DFT results

formula; theory; remark; dissociation energy D_0 [eV]
gas-phase fragmentation of precursor ion MoH(CO)3⁺ to product ion MoH(CO)2⁺ and neutral CO; ωB97M-V//ωB97X-D3(BJ); "not checked against measurements; a ground state's spin is unsure"; 1.55
formation of the BCl2⁻ product ion from gas-phase B(GeH3)Cl2⁻ by GeH3 loss; ωB97M-V//ωB97X-D3(BJ); not checked against measurements; 2.76